DFT-r2SCAN run on yttrium vanadium germanide (YVGe₃) (space group P6₃/mmc) finished: ΔH_f = -0.52 eV/atom
DFT-r2SCAN run on RuIrBe₂GaGe (space group P4mm) finished: ΔH_f = -0.38 eV/atom
DFT-HSE06 run on ordered Ga₀.₂₅Al₀.₇₅N (space group Pm) finished: ΔH_f = -1.27 eV/atom
DFT-HSE06 run on HgCd₃Sb₃As₂P₃ (space group P2₁) finished: ΔH_f = -0.07 eV/atom